First-principles data

DFT-HSE06 predicts that the Al_Si-Ga_Si complex in α-quartz SiO2 (space group P3221) (charge -1, spin 1/2, about C1 symmetry, nucleus: Si with 4 O at 1.58 to 1.62 Å, 3.91 Å from the atom with the most spin) has an atomic spin population (Voronoi partitioning) of 0.001 electrons and a d-projected spin magnetization within the atom's PAW sphere of 0.001 electrons.
r2SCAN on HSE06 geometries gives the La_Zr-V_O complex in monoclinic ZrO2 (charge 0, spin 1/2, on the O site with 3 Zr at a mean 2.09 Å, about C1 symmetry, nucleus: Zr with 6 O at 2.03 to 2.28 Å, with the most spin) an atomic spin population (Voronoi partitioning) of 0.247 electrons.
DD-PBE0 on HSE06 geometries predicts that the C_Ge-V_Ge complex in α-Ge (at the measured lattice, charge -2, spin 1, about Cs symmetry, nucleus: Ge with 4 Ge at 2.46 to 2.52 Å, 4.87 Å from the atom with the most spin, mean of 2 alike) has an atomic spin population (Voronoi partitioning) of 0.066 electrons.
PBEsol on HSE06 geometries gives Ni_Si in sinoite (Si2N2O) (charge -1, spin 3/2, about C1 symmetry, nucleus: Si with 1 O at 1.59 Å and 3 N at 1.73 to 1.74 Å, 3.15 Å from the atom with the most spin) an atomic spin population (Voronoi partitioning) of 0.014 electrons.
DD-PBE0 on HSE06 geometries predicts that Ca on Hf's site next to interstitial Cu in monoclinic HfO2 (space group P21/c) (charge 0, spin 1/2, about C1 symmetry, nucleus: Hf with 7 O at 2.05 to 2.22 Å and 1 Cu at 2.58 Å, 2.58 Å from the atom with the most spin) has an atomic spin population (Voronoi partitioning) of -0.005 electrons.
DD-PBE0 on HSE06 geometries gives Rh_Hf in HfZrO4 (space group Pc) (polar orthorhombic phase, Hf and Zr in alternate (001) planes, charge -2, spin 1/2, about C1 symmetry, nucleus: Rh with 5 O at 2.08 to 2.26 Å, part of the defect and with the most spin) an atomic spin population (Voronoi partitioning) of 0.826 electrons.
DD-PBE0 on HSE06 geometries gives Pd_Si in zinc-blende SiGe (an ordered alloy, charge -1, spin 1/2, about C1 symmetry, nucleus: Ge with 4 Si at 2.40 to 2.41 Å, 6.13 Å from the atom with the most spin) (remark: not the lowest state that a search found; the ground state is unsure; sensitive to the k-mesh) an atomic spin population (Voronoi partitioning) of 0.029 electrons.
DD-PBE0 on HSE06 geometries gives Tc on Ga's site in zinc-blende GaP (charge -1, spin 1/2, about C3v symmetry, nucleus: P with 1 Tc at 2.29 Å and 3 Ga at 2.34 to 2.37 Å, 2.29 Å from the atom with the most spin, mean of 3 alike) an atomic spin population (Voronoi partitioning) of 0.029 electrons.
r2SCAN on HSE06 geometries predicts that Ru_Ge in rutile GeO2 (charge 0, spin 1, about D2h symmetry, nucleus: Ru with 6 O at 1.95 Å, part of the defect and with the most spin) has an atomic spin population (Voronoi partitioning) of 1.429 electrons.
r2SCAN on HSE06 geometries predicts that the V_O-H_i complex in zircon-type ZrSiO4 (charge 0, spin 1/2, about Cs symmetry, nucleus: Si with 1 H at 1.47 Å and 3 O at 1.61 to 1.62 Å, 3.2 Å from the atom with the most spin) (remark: this charge is never the stable one) has an atomic spin population (Voronoi partitioning) of 0.042 electrons.
DFT-HSE06 predicts that Pd on Si's site in β-Si3N4 (space group P63/m) (charge +1, spin 1/2, about Cs symmetry, nucleus: Si with 4 N at 1.72 to 1.73 Å, 3.15 Å from the atom with the most spin, mean of 2 alike) has an atomic spin population (Voronoi partitioning) of 0.005 electrons, a s contribution to the site's PAW-sphere spin magnetisation of 0.001 electrons, an atomic p spin population ρ_p (PAW sphere) of 0.001 electrons and a d-projected spin magnetization within the atom's PAW sphere of 0.004 electrons.
r2SCAN on HSE06 geometries gives the Sc_Al-Zr_Al complex in 2H-AlN (charge -1, spin 1, about Cs symmetry, nucleus: Zr with 5 N at 2.09 to 2.71 Å, part of the defect and with the most spin) an atomic spin population (Voronoi partitioning) of 0.826 electrons.